Calculated properties

formula & symmetry & case & theory & remark & result \\
\hline
AlN & - & Zr atom occupying an Al lattice site complexed with a Mg atom occupying an Al lattice site (ZrAl–MgAl), in its lowest form at each charge & HSEsol & not checked against measurements & charge-state transition level (0/−) referenced to the VBM 5.04 eV; pressure coefficient of ε(0/-1) − EV 9 meV/GPa; ∂(E_CBM − ε(0/-1))/∂P 34 meV/GPa \\
ordered Hf0.5Zr0.5O2 & Cmmm & Gd atom occupying a Zr lattice site (GdZr) & HSE06 & the host's gap may be too narrow; not checked against measurements; 4f levels left out & charge-state transition level (+/−) referenced to the VBM 0.44 eV \\
rhombohedral LaAlO3 & R-3c & interstitial Si & G₀W₀@r²SCAN + r²SCAN relaxation energies & r2SCAN misplaces the host's 4f levels; a lower state may be missing; an unsure finite-size correction; a charge may not be stable; the host's gap may be too narrow; not converged with the cell's size; not checked against measurements & charge-state transition level (4+/3+) referenced to the VBM 3.65 eV \\
stibnite Sb2S3 & - & interstitial W (W_i) & r²SCAN+rVV10 with HSE06 band edges & a lower state may be missing; spin-orbit coupling matters here, and is left out; less sure for a partly filled d or f shell & charge-state transition level (5+/3+) referenced to the VBM 0.88 eV; charge-state transition level (5+/3+) under the CBM 0.95 eV; charge-state transition level (0/−) referenced to the VBM 1.44 eV; charge-state transition level (0/−) under the CBM 0.39 eV; charge-state transition level (−/4−) referenced to the VBM 1.50 eV; charge-state transition level (−/4−) under the CBM 0.33 eV \\
ordered AlSb0.5As0.5 & P-4m2 & H atom occupying an As lattice site (HAs), an ordered alloy & r²SCAN+rVV10 with HSE06 band edges & spin-orbit coupling matters here, and is left out; a charge may not be stable & charge-state transition level (0/−) referenced to the VBM 1.30 eV; charge-state transition level (0/−) under the CBM 0.04 eV \\
paired Nb_W and C_S substitutionals at adjacent sites in free-standing monolayer 2H-WS2 & - & - & dielectric-dependent range-separated hybrid r²SCAN & such values missed their lab check & charge-state transition level (−/2−) referenced to the VBM 2.75 eV; charge-state transition level (−/2−) under the CBM 0.18 eV; position of the -1/-2 defect transition level relative to E_vac -3.69 eV \\
ordered In0.25Al0.75P & P-43m & interstitial B (B_i), an ordered alloy & G₀W₀@r²SCAN + r²SCAN relaxation energies & a lower state may be missing; the host's gap may be too narrow; not converged with the cell's size; not checked against measurements & charge-state transition level (+/0) referenced to the VBM 1.94 eV; charge-state transition level (0/−) referenced to the VBM 2.08 eV \\
α-Al2O3 & - & W atom occupying an Al lattice site (WAl), net spin 2 μB at charge +1 and 3 μB at charge 0 & HISS & a lower state was found; this method missed its lab check & charge-state transition level (+/0) referenced to the VBM 4.87 eV; charge-state transition level (+/0) under the CBM 4.58 eV \\
ZrSiO4 & I4_1/amd & Cd atom occupying a Zr lattice site (CdZr) & HSE06 & the host's gap may be too narrow & charge-state transition level (0/2−) referenced to the VBM 1.01 eV; charge-state transition level (0/2−) under the CBM 5.45 eV \\
MgO & - & Cr atom occupying a Mg lattice site (CrMg), net spin 2 μB at charge +2 and 3 μB at charge +1 & HSE06 & - & charge-state transition level (2+/+) referenced to the VBM 0.58 eV; charge-state transition level (2+/+) under the CBM 5.96 eV \\
ordered Ga0.875Al0.125As & F-43m & interstitial Cu (Cu_i), an ordered alloy & DD-RSH-CAM + a hydrogenic model with r²SCAN's band mass & a lower state may be missing; spin-orbit coupling matters here, and is left out; less sure for a partly filled d or f shell; this method missed its lab check & charge-state transition level (+/0) referenced to the VBM 1.71 eV; charge-state transition level (+/0) under the CBM 0.00 eV \\
Sb substitutional at the Se site of freestanding single-layer 1T-ZrSe2 & - & - & dielectric-dependent range-separated hybrid r²SCAN & such values missed their lab check & charge-state transition level (2+/+) referenced to the VBM 0.62 eV; charge-state transition level (2+/+) under the CBM 1.21 eV; position of the +2/+1 defect transition level relative to E_vac -5.88 eV; charge-state transition level (+/0) referenced to the VBM 0.80 eV; charge-state transition level (+/0) under the CBM 1.02 eV; position of the +1/0 defect transition level relative to E_vac -5.70 eV \\
c-BN & - & N antisite on the B site (NB), net spin 0 μB at charge +2 and 1 μB at charge +1 & r2SCAN & this method missed its lab check & charge-state transition level (2+/+) referenced to the VBM 0.82 eV; charge-state transition level (2+/+) under the CBM 4.17 eV \\
Ti interstitial in a-Si4O5N2 & - & mean over cells' lowest sites & r²SCAN+rVV10 on r²SCAN geometries & not checked against measurements; a learned potential made the glass; charge or spin leaves the guest in some cells & charge-state transition level (3+/2+) referenced to the VBM 0.17 eV; charge-state transition level (2+/+) referenced to the VBM 1.45 eV \\
4H-SiC & P6_3mc & vanadium atom occupying a Si lattice site complexed with a Cl atom occupying a C lattice site, on the quasi-cubic site of C and the quasi-cubic site of Si, net spin 2 μB at charge +2 and 3 μB at charge +1 & HISS & the spin is unsure; this method missed its lab check & charge-state transition level (2+/+) referenced to the VBM 2.59 eV; charge-state transition level (2+/+) under the CBM 1.09 eV \\
α-quartz GeO2 & P3_121 & Ge vacancy (VGe), net spin 1 μB at charge -1 and 0 μB at charge -2, in a metastable form at charge -1 & r2SCAN & one charge is never the lowest (negative U); this method missed its lab check & charge-state transition level (−/2−) referenced to the VBM 2.39 eV; charge-state transition level (−/2−) under the CBM 1.83 eV \\
ordered Mg0.125Zn0.875Se & F-43m & As atom occupying a Zn lattice site (AsZn), an ordered alloy, on the 4b site with 4 Se neighbours at a mean 2.47 Å & G₀W₀@r²SCAN + r²SCAN relaxation energies & a charge may not be stable; the host's gap may be too narrow; not converged with the cell's size; not checked against measurements & charge-state transition level (2+/+) referenced to the VBM 0.30 eV \\
β-Ga2O3 & - & interstitial H complexed with a C atom occupying an O lattice site (H_i–C_O), on the O site with 3 Ga neighbours at a mean 1.91 Å, net spin 0 μB at charge +3 and 1 μB at charge +2, in a metastable form at charge +3 & DD-r²SCAN & it has rearranged away from the named sites; one charge is never the lowest (negative U) & charge-state transition level (3+/2+) referenced to the VBM 2.54 eV; charge-state transition level (3+/2+) under the CBM 3.00 eV \\
MgZnSe2 & P-4m2 & Er on Mg's site, an ordered alloy & DD-RSH-CAM & a charge may not be stable; the carriers may be the host's own; this method missed its lab check; 4f levels left out & charge-state transition level (+/−) referenced to the VBM 3.70 eV; charge-state transition level (+/−) under the CBM 0.05 eV \\
zinc-blende BP & F-43m & interstitial Mn (Mn_i) & HSE06 & a lower state may be missing; less sure for a partly filled d or f shell; a charge may not be stable; this method missed its lab check & charge-state transition level (2+/+) referenced to the VBM 0.23 eV; charge-state transition level (2+/+) under the CBM 1.73 eV \\
monoclinic ZrO2 & P21/c & Au on Zr's site, net spin 1 μB at charge 0 and 0 μB at charge -1 & HSE06 & one charge is never the lowest (negative U) & charge-state transition level (0/−) referenced to the VBM 1.11 eV; charge-state transition level (0/−) under the CBM 4.18 eV \\
Mo-substitutional Bi in freestanding ML 2H-MoTe2 & - & - & dielectric-dependent range-separated hybrid r²SCAN & the defect holds the carrier little better than the perfect sheet does; a charge is only barely stable; such values missed their lab check & charge-state transition level (−/2−) referenced to the VBM 1.70 eV; charge-state transition level (−/2−) under the CBM 0.21 eV; position of the -1/-2 defect transition level relative to E_vac -3.70 eV \\
Ga3AlP4 & P-43m & Pd on Al's site, an ordered alloy & HSE06 & less sure for a partly filled d or f shell & charge-state transition level (+/0) referenced to the VBM 0.44 eV; charge-state transition level (+/0) under the CBM 1.85 eV; charge-state transition level (0/−) referenced to the VBM 0.86 eV; charge-state transition level (0/−) under the CBM 1.43 eV; charge-state transition level (−/2−) referenced to the VBM 1.62 eV; charge-state transition level (−/2−) under the CBM 0.67 eV \\
Sb on S's site in free-standing monolayer 1T-ZrS2 & - & - & r²SCAN+rVV10 & such values missed their lab check & charge-state transition level (0/−) referenced to the VBM 1.10 eV; charge-state transition level (0/−) under the CBM 0.44 eV; position of the 0/-1 defect transition level relative to E_vac -5.70 eV \\
rhombohedral Sb2Te3 & - & interstitial Al (Al_i) & DD-RSH-CAM & an unsure finite-size correction; a lower state may be missing; spin-orbit coupling matters here, and is left out; a charge may not be stable; this method missed its lab check & charge-state transition level (3+/+) referenced to the VBM 0.00 eV; charge-state transition level (3+/+) under the CBM 0.28 eV \\
ordered Mg0.75Cd0.25Te & P-43m & Ag atom occupying a Mg lattice site (AgMg), an ordered alloy & r²SCAN+rVV10 with HSE06 band edges + a polaron self-interaction correction & spin-orbit coupling matters here, and is left out; less sure for a partly filled d or f shell; may be too deep; the host's gap may be too narrow; this method missed its lab check & charge-state transition level (0/−) referenced to the VBM 0.88 eV; charge-state transition level (0/−) under the CBM 1.88 eV \\
ZnSe & - & Ba atom occupying a Zn lattice site (BaZn) & r²SCAN with HSE06 band edges + a polaron self-interaction correction & may be too deep; the host's gap may be too narrow & charge-state transition level (+/0) referenced to the VBM 0.35 eV; charge-state transition level (+/0) under the CBM 2.07 eV \\
2H-MoSe2 & P63/mmc & Ca on Mo's site & HSE06 & - & charge-state transition level (0/−) referenced to the VBM 0.25 eV; charge-state transition level (0/−) under the CBM 1.16 eV; charge-state transition level (−/2−) referenced to the VBM 0.96 eV; charge-state transition level (−/2−) under the CBM 0.45 eV \\
YAG (Y3Al5O12) & Ia-3d & Rh on Al's site, on the 16a site with 6 O neighbours at a mean 1.92 Å & r²SCAN with HSE06 band edges & less sure for a partly filled d or f shell; a charge may not be stable; an unsure finite-size correction; the carriers may be the host's own; the host's gap may be too narrow & charge-state transition level (3+/2+) referenced to the VBM 0.24 eV; charge-state transition level (3+/2+) under the CBM 6.02 eV \\
ordered Ga0.25Al0.75P & P-43m & C atom occupying a P lattice site (CP), an ordered alloy & DD-RSH-CAM + a hydrogenic model with r²SCAN's band mass & this method missed its lab check & charge-state transition level (0/−) referenced to the VBM 0.12 eV; charge-state transition level (0/−) under the CBM 2.34 eV \\
GaN & - & interstitial F complexed with a Zn atom occupying a Ga lattice site (F_i–Zn_Ga), in its lowest form at each charge & DD-r²SCAN & the pair may not be bound; not checked against measurements & charge-state transition level (−/2−) referenced to the VBM 1.72 eV; pressure coefficient of ε(-1/-2) − EV -5 meV/GPa; ∂(E_CBM − ε(-1/-2))/∂P 42 meV/GPa \\
AlSb & F-43m & Sr on Al's site & DD-RSH-CAM & not converged with the cell's size; spin-orbit coupling matters here, and is left out; this method missed its lab check & charge-state transition level (+/0) referenced to the VBM 0.12 eV; charge-state transition level (+/0) under the CBM 1.67 eV \\